Computed values

Hf5Mn4Fe (space group P4/mmm)
functional: DFT-r2SCAN
density of states within about 0.2 eV of the Fermi level: 1.278 states/eV per atom
spin polarisation near the Fermi level: -51.02 %
largest spin moment on one atom: 3.442 μB

ZrTe2 (space group R-3m)
functional: vdW-DF-cx
density of states within about 0.2 eV of the Fermi level: 0.300 states/eV per atom

RhCo3Ag3Au (space group P-4m2)
functional: DFT-r2SCAN
remark: doubtful: it relaxed to a cell whose proportions differ from the given one's by over 8%
density of states within about 0.2 eV of the Fermi level: 0.678 states/eV per atom
spin polarisation near the Fermi level: -62.67 %
largest spin moment on one atom: 2.131 μB

AlNi2B2 (space group Cmmm)
functional: PBEsol+SOC
density of states within about 0.2 eV of the Fermi level: 0.243 states/eV per atom

MoTi3Si4 (space group Pmmm), +3% biaxial strain in the (001) plane, other dimensions held
functional: DFT-r2SCAN
density of states within about 0.2 eV of the Fermi level: 0.570 states/eV per atom
energy relative to the unstrained cell: 21.99 meV/atom
mean in-plane stress, positive in tension: 8.115 GPa

PtCuO3 (space group Cmmm)
functional: DFT-PBEsol
density of states within about 0.2 eV of the Fermi level: 0.489 states/eV per atom

B2 CuPd (space group Pm-3m)
functional: DFT-PBEsol
remark: doubtful: the average over energy may be far from the value at the Fermi level itself, and can even change the other way
density of states within about 0.2 eV of the Fermi level: 1.032 states/eV per atom

ZrCuP2 (space group P4/nmm), at 1.5 GPa
functional: r²SCAN+D3(BJ)-ATM
density of states within about 0.2 eV of the Fermi level: 0.307 states/eV per atom

GaAg2In6 (space group P-3m1), on the lattice of Mg6Ag2Ga
functional: DFT-PBEsol
density of states within about 0.2 eV of the Fermi level: 0.338 states/eV per atom

Ti3Ni4 (space group I4/mmm)
functional: DFT (LDA)
density of states within about 0.2 eV of the Fermi level: 1.048 states/eV per atom

Ru3VNbSi2 (space group R3m)
functional: DFT-PBEsol
density of states within about 0.2 eV of the Fermi level: 0.129 states/eV per atom

Fe3PtPd4 (space group Pmmm), on the lattice of Fe3PtNi4
functional: DFT-PBEsol
density of states within about 0.2 eV of the Fermi level: 0.845 states/eV per atom
spin polarisation near the Fermi level: -29.95 %
largest spin moment on one atom: 2.855 μB

Ru3Zr3GeSi2 (space group P-62m)
functional: r²SCAN+SOC
density of states within about 0.2 eV of the Fermi level: 0.448 states/eV per atom

Cu2MoB4 (space group Immm), +1.5% uniaxial strain along [010]
functional: DFT-r2SCAN
density of states within about 0.2 eV of the Fermi level: 0.538 states/eV per atom
energy relative to the unstrained cell: 1.418 meV/atom
uniaxial stress, positive in tension: 3.587 GPa

ordered LaCuAl0.5In0.5Ga2 (space group Pmm2), +0.75% biaxial strain in the (100) plane
functional: WC+SOC
density of states within about 0.2 eV of the Fermi level: 0.292 states/eV per atom

Ga5FeTa (space group P4/mmm)
functional: AM05
remark: doubtful: the k-mesh, or the interpolation on it, may be too coarse
density of states within about 0.2 eV of the Fermi level: 0.508 states/eV per atom

V3Fe (space group Pm-3n), on the lattice of V3Rh
functional: SCAN
remark: doubtful
density of states within about 0.2 eV of the Fermi level: 0.909 states/eV per atom

Ag2Nb5 (space group I4/mmm), +2.4% biaxial strain in the (110) plane
functional: DFT-PBEsol
density of states within about 0.2 eV of the Fermi level: 0.894 states/eV per atom
energy relative to the unstrained cell: 12.16 meV/atom
mean in-plane stress, positive in tension: 4.710 GPa

AsTe (space group Fm-3m), +2.4% shear strain between [001] and [110]
functional: DFT-r2SCAN
density of states within about 0.2 eV of the Fermi level: 0.480 states/eV per atom
mean Fermi velocity: 15.90 10⁵ m/s

LiMgPdSn-type CoFeCrGe, +1.6% biaxial strain in the (001) plane
functional: SCAN+rVV10
remark: doubtful: the cells may be in different spin or electronic states, so their differences needn't come from the stated change
density of states within about 0.2 eV of the Fermi level: 0.446 states/eV per atom
mean Fermi velocity: 2.067 10⁵ m/s
spin polarisation near the Fermi level: 99.34 %
largest spin moment on one atom: 2.301 μB

Mo2IrPt5 (space group Amm2), +1% biaxial strain in the (001) plane
functional: DFT-PBEsol
density of states within about 0.2 eV of the Fermi level: 0.823 states/eV per atom
energy relative to the unstrained cell: 4.510 meV/atom
mean in-plane stress, positive in tension: 4.948 GPa

Al5Cu2Ta (space group I4/mmm)
functional: LDA (VWN)
density of states within about 0.2 eV of the Fermi level: 0.389 states/eV per atom

TaTi3C2V2 (space group Pmm2)
functional: MS0
density of states within about 0.2 eV of the Fermi level: 0.863 states/eV per atom

Hf2Ga3 (space group Cmcm)
functional: DFT-PBEsol
density of states within about 0.2 eV of the Fermi level: 0.342 states/eV per atom